Simulation summary

TaCu$_2$S$_4$ in I-42m by r2SCAN+D4 (remark: the magnetic order is undecided) → magnetic moment 0.00 Bohr magnetons per atom
AlTi$_2$Hf in I4/mmm by DFT-r2SCAN → magnetic moment 0.00 Bohr magnetons per atom
ScMg$_2$BiO$_6$ in R3 by DFT-HSE06 → magnetic moment 0.00 Bohr magnetons per atom
InPd$_2$Zr$_3$N in Fd-3m by DFT-PBEsol → magnetic moment 0.00 Bohr magnetons per atom